{"compound": "free-standing (001) slab of monoclinic (P21/c) ZrO₂ with 6 cation layers", "system": "2×1 cell, bare faces, 2 samarium in place of zirconium and 1 oxygen vacancy per 54 Å² cell, dopants in the middle layers", "method": "one-shot HSE06 on r2SCAN+rVV10 orbitals and geometries", "remark": "not checked against measurements; the doped film is only metastable; includes a rearrangement of a face", "ΔE_sol for host + bixbyite Sm₂O₃ → Sm-doped host + monoclinic ZrO₂ [eV per Sm]": 0.435}